Calculated properties

Hf(NMe2)4 adsorbed on bare monoclinic ZrO2(-111), molecular adsorption, coverage 0.75 nm⁻² / r2SCAN+rVV10 / minimum N-Zr distance between adsorbate N and surface Zr: 2.31 Å / minimum Hf-O distance between adsorbate Hf and surface O: 2.17 Å / largest change in hafnium-nitrogen bond length on adsorption: 0.247 Å / largest change in carbon-nitrogen bond length on adsorption: 0.025 Å / largest change in carbon-hydrogen bond length on adsorption: 0.013 Å